amorphous HfO$_2$ surface with an OH density of 6.7 nm⁻², tetrakis(dimethylamido)hafnium adsorbed on a full inhibitor layer of bis(dimethylamino)dimethylsilane (bound by SiMe2(NMe2)2 + H* → SiC4H12N* + C2H7N; 1.7 per nm²), less one molecule per cell,, 1.19 nm² cell by rev-vdW-DF2//r2SCAN+rVV10 (remark: not checked against measurements; one patch of a glass that a learned potential made) => adsorption energy of the intact molecule, negative when bound -1.22 eV
amorphous Si3N4 with 4.3 NH2 and 4.3 NH per nm², bis(ethylbenzene)molybdenum adsorbed on a full inhibitor layer of acetylacetone (enol) (bound by Hacac + NH2* → C5H7O2* + NH3; 3.4 per nm²), less one molecule per cell,, 1.16 nm² cell by HSE06-D3(BJ)//r2SCAN+rVV10 (remark: not checked against measurements; crowded by its periodic images; one patch of a glass that a learned potential made; the slab has a lower form) => adsorption energy of the intact molecule, negative when bound -0.89 eV
clean (0001) surface of ruthenium, RuO4 adsorbed on a full inhibitor layer of hexanethiol (bound by HexSH → C6H13S* + ½ H2; 5.7 per nm²), less one molecule per cell,, 1.57 nm² cell by rev-vdW-DF2//r2SCAN+rVV10 (remark: not checked against measurements) => adsorption energy of the intact molecule, negative when bound -3.62 eV
amorphous SiO$_2$ surface with an OH density of 4.1 nm⁻², C6H6 adsorbed, 1.45 nm² cell by HSE06-D3(BJ)//r2SCAN+rVV10 (remark: not checked against measurements; one patch of a glass that a learned potential made; the slab has a lower form) => adsorption energy of the intact molecule, negative when bound -0.78 eV
bare W(110), methoxo(methyl)bis(methylcyclopentadienyl)hafnium adsorbed on a full inhibitor layer of ethanol (bound by EtOH → C2H5O* + ½ H2; 6.7 per nm²), less one molecule per cell,, 1.48 nm² cell by optB88-vdW//r2SCAN+rVV10 (remark: not checked against measurements; the reference layer relaxed to a lower form) => adsorption energy of the intact molecule, negative when bound -0.85 eV
clean (111) surface of copper, HfCl4 adsorbed on a full inhibitor layer of butylphosphonic acid (bound by BuPO3H2 → PC4H10O3* + ½ H2; 5.4 per nm²), less one molecule per cell,, 1.48 nm² cell by r2SCAN+rVV10 (remark: not checked against measurements; the adsorbed precursor has a lower state, perhaps behind a barrier; the reference layer relaxed to a lower form) => adsorption energy of the intact molecule, negative when bound -0.32 eV
amorphous Al$_2$O$_3$ surface with an OH density of 7.2 nm⁻², thiophene adsorbed, 1.11 nm² cell by r2SCAN+rVV10 (remark: not checked against measurements; includes a surface proton's move; one patch of a glass that a learned potential made; the slab has a lower form) => adsorption energy of the intact molecule, negative when bound -0.73 eV
pristine (100) surface of TiN, (cyclopentadienyl)indium adsorbed, 1.16 nm² cell by optB88-vdW//r2SCAN+rVV10 (remark: not checked against measurements; its electronic state is in doubt) => adsorption energy of the intact molecule, negative when bound -0.79 eV